Simulation summary

When the aqueous speciation reaction [Ru(OH)₄(H₂O)₂] + NH₃ = [Ru(NH₃)(OH)₄(H₂O)] + H₂O is calculated with PBE0-D3(BJ)/SMD//B3LYP-D4 with no outer waters (remark: not checked against measurements, and ωB97M-V/SMD's mean absolute error on binding constants is 8.1 log units), the log Keq at 25 °C is 8.8.
When the reaction O-H* + HfCp(NMe2)3 → O-Hf(C5H5)(NMe2)2* + HNMe2 (HfCp(NMe2)3 = (cyclopentadienyl)tris(dimethylamido)hafnium) at a full inhibitor layer of ethanol (bound by EtOH + OH* → C2H5O* + H2O; 5.9 per nm²) on a-HfO₂ (6.7 OH/nm²) (1.19 nm² cell) is calculated with r2SCAN+rVV10 (remark: a surface atom is drawn up, over an unknown barrier; an unconfirmed saddle; one patch of a glass that a learned potential made), the atoms-in-molecules (AIM) charge of the reacting O atom at the transition state is -1.29 e, the atoms-in-molecules (AIM) charge of the reacting H atom at the transition state is 0.53 e, the atoms-in-molecules (AIM) charge of the reacting Hf atom at the transition state is 2.37 e and the atoms-in-molecules (AIM) charge of the reacting N atom at the transition state is -1.24 e.
When Cs₅Cd₂Tl₁₁ [Amm2, no. 38] (r2SCAN structure, axes a < c < b) is calculated with PBEsol + Boltzmann transport with a constant mean free path (remark: not checked against measurements), the transverse ordinary magnetoresistance Δρ/ρ0 (three-axis mean, B × mean free path = 100 T·nm) is 5.0 %, the transverse ordinary magnetoresistance Δρ/ρ0 (three-axis mean, B × mean free path = 1000 T·nm) is 110 %, the longitudinal orbital MR ratio [ρ(B) − ρ(0)]/ρ(0) at Bℓ = 100 T nm, three-axis mean is 2.5 % and the longitudinal orbital MR ratio [ρ(B) − ρ(0)]/ρ(0) at Bℓ = 1000 T nm, three-axis mean is 24 %.
When Al₀.₈₃Sc₀.₁₇N (wurtzite), La content 16.7% of cation sites (stress-free, one quasi-random Al32Sc8La8N48 cell, uniform polarization reversal through the layered hexagonal structure) is calculated with r2SCAN+rVV10, the cell volume per cation at the saddle point is 24.32 Å3, the c/a ratio in the transition-state geometry is 1.290 and the calculated band gap Eg (at the transition state) is 1.7 eV.
We ran ωB97M-V//ωB97X-D3(BJ) on the gas-phase dissociation InMe2(NEt2)⁻ → InMe2 + NEt2⁻ (remark: not checked against measurements) and found that its reaction energy for dissociation at 0 K is 2.32 eV.
We ran r2SCAN+rVV10 on the reaction Al-O + HF → Al-F + H-O of one molecule with one Al-O bond in Al₂O₃ glass (at one 1.79 Å bond picked as typical, with the attacked Al bonded to 4 O, and the leaving O to 3 Al at angles of 125° and 134° to the bond, in the product) (remark: a learned potential made the glass; other bonds change too; the molecule falls apart with no barrier; the attacked bond doesn't fully break) and found that its separation between the Al under attack and the departing O is 2.20 Å, its distance between the attacked Al and the F of the molecule is 1.77 Å, its distance between the F of the molecule and the transferred H is 2.07 Å and its distance between the leaving O and the transferred H is 1.00 Å.
When an O atom (bonded to 2 In and 1 Ga; 3.21 Å from the defect) at an O vacancy (charge +2; the missing O was bonded to 2 In and 1 Ga; nearest metals Ga at 2.0 Å, In at 2.4 Å, Zn at 2.8 Å, Ga at 2.8 Å and In at 2.8 Å) in reduced-density amorphous InGaZnO₄ (ρ = 4.75 g cm⁻³) is calculated with HSE06 on r2SCAN geometries (remark: such values missed their lab check; a learned potential made the glass; includes a lasting rearrangement of the glass), the C_Q(¹⁷O) is 5.84 MHz.
When an O atom (bonded to 2 In, 1 Ga and 1 Zn at 2.04 to 2.25 Å) in amorphous phase of In-Ga-Zn-O with 3:1:2 cation stoichiometry (defect-free, quenched sample 7) is calculated with r²SCAN (remark: such values missed their lab check; a learned potential made the glass), the C_Q(¹⁷O) is 4.28 MHz and the asymmetry parameter η of the electric field gradient tensor is 0.69.